DFT results

the gas-phase oxidative addition Rh(EtCp)(CO) + SiH4 → RhH(EtCp)(SiH3)(CO) was studied in ωB97M-V//ωB97X-D3(BJ) (remark: this method missed its lab check on transition metals' reaction enthalpies), where its ΔH_rxn at 298 K equals -202.1 kJ/mol, its reaction Gibbs energy ΔrG at 100 °C and 1 bar equals -142.7 kJ/mol, its reaction Gibbs energy ΔrG at 200 °C and 1 bar equals -126.7 kJ/mol, its reaction Gibbs energy ΔrG at 300 °C and 1 bar equals -110.9 kJ/mol and its reaction Gibbs energy ΔrG at 400 °C and 1 bar equals -95.3 kJ/mol.